Simulation summary

[r2SCAN+rVV10] DyTlS2 (R-3m, No. 166): average Bader volume of Tl = 29.2 Å³, average Bader volume of Dy = 15.6 Å³, average Bader volume of S = 28.8 Å³
[r2SCAN] AgPtRhBa6 (P-31c, No. 163): average Bader volume of Ba = 43.5 Å³, average Bader volume of Rh = 44.6 Å³, average Bader volume of Pt = 45.4 Å³, average Bader volume of Ag = 57.1 Å³